Calculated properties

Compound, Symmetry, System, Method, Net spin moment of the cell [μB], Largest spin moment on one atom [μB]
BiTeO₃I, "P2₁/c, monoclinic", "neutral Te antisite on the I site, 24 atoms/cell", rMS-RPBEl, 0.999, 0.446
Bi₃GaO₆, "P2₁/c, monoclinic", "N substituting for O (site 2 of 3), on 1 of 24 sublattice sites", DFT-r2SCAN, 1, 0.386
corundum-type In2O3, R-3c, "Pd substituting for In, 1 in 12", r2SCAN-L, 0.960, 0.592
HfVBr6, P-31m, "neutral Li interstitial, 24-atom cell", rev-vdW-DF2, 8, 2.342